{"compound": "LaTa2Ru3", "space_group": "P4/mmm", "method": "HISS", "volume per atom [A^3/atom]": 18}